PBE0-D3(BJ)/SMD//B3LYP-D4 run on the aqueous cleavage of the Si-O bond of Si(CH3)2(OH)-OH (a cluster model of a low-k organosilicate) by water, 3 further explicit waters, in pure water, associative path (remark: this method missed its lab check) finished: Gibbs energy of the reactant complex relative to the separated reactants (25 °C) = 8.1 kJ/mol, Gibbs energy of the first transition state relative to the separated reactants (Si-O forms and 3 H transfers, 25 °C) = 124.3 kJ/mol, Gibbs energy of the first intermediate relative to the separated reactants (adduct, 25 °C) = 119.0 kJ/mol, Gibbs energy of the second intermediate relative to the separated reactants (adduct, 25 °C) = 132.4 kJ/mol, Gibbs energy of the third intermediate relative to the separated reactants (adduct, 25 °C) = 120.1 kJ/mol, Gibbs energy of the fourth transition state relative to the separated reactants (Si-O breaks and 3 H transfers, 25 °C) = 123.2 kJ/mol
PBEsol on r²SCAN geometries run on interstitially incorporated Mo in amorphous GeS2, q = 0 e, averaged over the simulation cells (remark: not checked against measurements; a learned potential made the glass; a saddle is unconfirmed; the guest binds to a flaw of the glass in some cells; a lower path may be missing) finished: barrier to migrate 10 Å from its lowest site = 2.30 eV
RPBE on rescaled r²SCAN geometries run on TiAl (P4/mmm), free-standing 1.85 nm thick (111) film, indices of the four-atom cell, 8 atomic layers (remark: this method missed its lab check on elements' work functions) finished: work function = 4.19 eV
rev-vdW-DF2 with spin-orbit coupling run on 4-layer stack of WSi2N4 in AbBcBbA BcCaCcB CaAbAaC BcCaCcB stacking, sites labeled bottom to top, uppercase for anions and lowercase for cations (remark: not checked against measurements) finished: share of the conduction band minimum on layer 1 from the bottom = 0.00 %, share of the conduction band minimum on layer 2 from the bottom = 0.00 %, share of the conduction band minimum on layer 3 from the bottom = 100 %, share of the conduction band minimum on layer 4 from the bottom = 0.00 %